Computed values

RPBE//r²SCAN+rVV10 predicts that an inhibitor layer of butylphosphonic acid (bound by BuPO3H2 → PC4H10O3* + ½ H2) on bare Cu(111) (1.48 nm² cell) (remark: r2SCAN+rVV10 missed its lab check on layers' densities and losses) has a stepwise reaction energy per added molecule for a coverage increase from 4 to 4.7 molecules/nm² of 0.22 eV, a stepwise reaction energy per added molecule for a coverage increase from 4.7 to 5.4 molecules/nm² of 3.25 eV and a stepwise reaction energy per added molecule for a coverage increase from 5.4 to 6.1 molecules/nm² of 4.75 eV.

ωB97M-V//r²SCAN+rVV10 gives an inhibitor layer of (dimethylamino)trimethylsilane (bound by SiMe3(NMe2) → SiC3H9* + C2H6N*, opening a bond of the surface) on dried amorphous SiO2, with strained, exposed Si and 1.4 free OH per nm² (1.45 nm² cell) (remark: r2SCAN+rVV10 missed its lab check on layers' densities and losses; one more molecule would fit; one patch of a glass that a learned potential made; the slab has a lower form) a stepwise reaction energy per added molecule for a coverage increase from 0 to 0.7 molecules/nm² of -3.63 eV and a stepwise reaction energy per added molecule for a coverage increase from 0.7 to 1.4 molecules/nm² of -1.77 eV.

optB88-vdW//r²SCAN+rVV10 gives an inhibitor layer of butanal (bound by butanal → C4H7O* + ½ H2) on bare W(110) (1.48 nm² cell) (remark: r2SCAN+rVV10 missed its lab check on layers' densities and losses) a stepwise reaction energy per added molecule for a coverage increase from 0 to 0.7 molecules/nm² of -1.99 eV, a stepwise reaction energy per added molecule for a coverage increase from 0.7 to 1.3 molecules/nm² of -1.99 eV, a stepwise reaction energy per added molecule for a coverage increase from 1.3 to 2 molecules/nm² of -2.12 eV, a stepwise reaction energy per added molecule for a coverage increase from 2 to 2.7 molecules/nm² of -1.82 eV, a stepwise reaction energy per added molecule for a coverage increase from 2.7 to 3.4 molecules/nm² of -1.56 eV and a stepwise reaction energy per added molecule for a coverage increase from 3.4 to 4 molecules/nm² of -1.69 eV.

r²SCAN+rVV10 on rev-vdW-DF2 geometries gives an ordered monolayer of the phosphonic acid C6H6F9O3P (R-PO(OH)2 → RPO3H* + H*, R = 1H,1H,2H,2H-perfluorohexyl, H* on a surface anion) on α-Al2O3 (surface orientation (0001), no adsorbates) (remark: not checked against measurements; a small difference, which magnifies errors; at one density or more, protons moved, so the layer isn't quite the equation's product; at one density or more, includes a rearrangement of the surface) a reaction energy per additional molecule as coverage goes from 2.04 to 2.56 nm⁻² (negative if favourable) of -6.4 eV and a reaction energy per additional molecule as coverage goes from 2.56 to 3.41 nm⁻² (negative if favourable) of -2.1 eV.